With r²SCAN, we obtain for monoclinic Al4B2As3Sb3 (Cm, no. 8) a lattice parameter along the a axis of 17.46 Å, a b of 3.953 Å and a cell parameter along the c axis of 7.998 Å. With r2SCAN+D3(BJ), we obtain for neutral tellurium on the sulfur site (site 1 of 7) in trigonal ordered NbWS3.5Te0.5 (P3m1, no. 156) (36 atoms per supercell) an average nearest-neighbor outward relaxation at the defect site of 0.134 Å and a greatest distance moved by any host atom of 0.175 Å. With HSE, we obtain for a cadmium-for-copper substitution in tetragonal Ca2CuN2 (I4/mmm, no. 139) (1/9 substitution) an average DOS within approximately ±0.4 eV of the Fermi level of 0.415 states/eV per atom. With r²SCAN, we obtain for the (110) surface plane of orthorhombic Ti3SiO (Cmcm, no. 63) (t_film = 11.9 Å) an average DOS within approximately ±0.2 eV of the Fermi level of 0.572 states/eV per atom. With r²SCAN, we obtain for a silicon-for-antimony substitution in orthorhombic Ga5AlP4Sb2 (Pmm2, no. 25) (1/8 substitution) a ΔE_sub of 0.71 eV. Calculations on neutral nickel on the cobalt site (next to 2 Co, 4 Fe, 4 Ni and 2 Pt) in orthorhombic Fe2Co2PtNi3 (Pmm2, no. 25) (32-site supercell, all Δμ = 0 relative to the elemental phases) with r²SCAN yield an E_form of -0.05 eV. With GGA-PBEsol, we obtain for the (11-20) surface plane of trigonal RbLiPbCl6 (P312, no. 149) (t_film = 6.6 Å) a CBM depth below vacuum of 5.81 eV. With GAM, we obtain for O substituting for C (5-fold site) in Ti2Al2Hf2C5 (R-3m) (1 in 15) (remark: doubtful: it includes the strain energy of another functional's geometry) a ΔE_sub of -4.26 eV. With HSE, we obtain for a lead-for-bismuth substitution in rhombohedral Pd3AuBi2Sb6 (R-3, no. 148) (1/8 substitution) an average DOS within approximately ±0.4 eV of the Fermi level of 0.351 states/eV per atom. Calculations on monoclinic strontium pyrotantalate (Sr2Ta2O7) (C2/m, no. 12) with WC (remark: doubtful: it includes the strain energy of another functional's geometry) yield an E_f of -3.11 eV per atom. With TASK, we obtain for a neutral rhodium-site vacancy in tetragonal SrRhSn (P4/nmm, no. 129) (24 atoms per supercell) an average DOS within approximately ±0.4 eV of the Fermi level of 0.628 states/eV per atom. Calculations on the (10-10) surface plane of rhombohedral Sc4PdNi3 (R-3m, no. 166) (t_film = 3.9 Å) with HSEsol yield a computed energy band gap of 0.00 eV. Calculations on a mercury-for-indium substitution in tetragonal La2InGe2 (P4/mbm, no. 127) (1/6 substitution) with GGA-PBEsol yield an average DOS within approximately ±0.4 eV of the Fermi level of 0.473 states/eV per atom. Calculations on monoclinic InGa2S2Se (Cm, no. 8) with rev-vdW-DF2 yield an average electron effective mass of 0.25 m₀. Calculations on a neutral tellurium-site vacancy (next to 2 Cd and 2 Mg) in triclinic Mg3Cd3Se4Te2 (P1, no. 1) (24 atoms per supercell) with HSE yield a computed largest gap near EF of 1.670 eV and a computed E_LUMO − E_HOMO of 1.670 eV. Calculations on a tin-for-silicon substitution (next to 1 C) in orthorhombic GeSi6C (Amm2, no. 38) (1/24 substitution) with TASK yield an average DOS within approximately ±0.4 eV of the Fermi level of 0.066 states/eV per atom. Calculations on a rhodium-for-aluminum substitution in cubic Ta3Al2C (P4_132, no. 213) (1/8 substitution) with r²SCAN yield a ΔE_sub of -1.08 eV. Calculations on a neutral Pt vacancy (site 2 of 5) in MoPt12In3 (P4/mmm) (32-atom cell, from the pure elements) with rVV10 yield an E_form of 1.20 eV. Calculations on the (0001) surface plane of rhombohedral europium oxide fluoride (t_film = 12.8 Å) with GGA-PBEsol yield a surface energy of 1.03 J/m^2. With MS-B86bl, we obtain for a (110) slab of YbIr (roughly 12 Å in thickness, outermost Ir sites occupied by Pd) an average DOS within approximately ±0.2 eV of the Fermi level of 0.473 states/eV per atom. With GGA-PBEsol, we obtain for an ultrathin sheet of CoSb2O3Br2 a maximum spin magnetic moment on a single atom of 2.388 μB. With r2SCAN+rVV10, we obtain for Co substituting for In in In2Si2O7 (Fd-3m) (1 in 8) a ΔE_sub of 2.33 eV. With GGA-PBEsol, we obtain for a neutral fluorine-site vacancy (site 1 of 3) in a sheet of In3SeF7 (33 atoms per supercell) (remark: doubtful) a vacuum work function of 4.48 eV. With r2SCAN+SOC, we obtain for a hydrogen-for-nitrogen substitution (site 6 of 6) in trigonal HfZr4NbN6 (P3m1, no. 156) (1/18 substitution) a ΔE_sub of 1.91 eV.